Simulation summary

At the HSE06 ΔSCF on r2SCAN+rVV10 geometries level, an F atom (bonded to Si of the surface) of reacted HF (split into F (on Si) and H (on C)) on 4H-SiC slab with a bare (11$\bar{2}$0) face (coverage = 0.93/nm2) (remark: not checked against measurements; other products may be lower) shows a F 1s binding energy shift relative to F bonded to H in gas-phase HF of -3.82 eV.
At the RPBE ΔSCF on r2SCAN+rVV10 geometries level, an F atom (bonded to B, and to Ta of the surface; one of 2 alike) of intact adsorbed BF3 on uncovered, distorted (100) face of TaN in its cubic phase (coverage = 0.65/nm2) (remark: not checked against measurements; the thin slab distorts; the surface is metastable, as it has a lower form; the slab is probably too thin, so it may be 0.4 eV off) shows a F 1s BE shift (after adding the work function of the surface without adsorbates, reference: F attached to B in BF$_3$ vapor) of -4.53 eV.
At the PBEsol ΔSCF on r2SCAN+rVV10 geometries level, an F atom (in F4Ta; bonded to Ta; one of 2 alike) of reacted TaF5 (split into F4Ta (on Si and Ti) and F (on Ti)) on bare C54-TiSi2(001) (coverage 0.64 per nm²) (remark: not checked against measurements; the thin slab distorts; the surface is metastable, as it has a lower form; other products may be lower) shows a ΔE$_B$(F 1s) + Φ(adsorbate-free surface), relative to the average over 5 F bonded to Ta in gaseous TaF$_5$ of -4.60 eV.
According to r2SCAN ΔSCF on r2SCAN+rVV10 geometries, an F atom (bonded to 3 La of the surface; F-surface La 2.46 to 2.59 Å) of reacted XeF2 (split into Xe (on La) and 2 × F (on La)) on bare hexagonal La2O3(0001) (coverage 0.83 per nm²) (remark: not checked against measurements; other products may be lower; a little less sure, as it converged slowly) has a F 1s binding energy shift relative to F bonded to Xe in gas-phase XeF$_2$ of -2.28 eV and a screening contribution to the F 1s binding energy shift with respect to F bound to Xe in gaseous XeF$_2$ of -1.06 eV.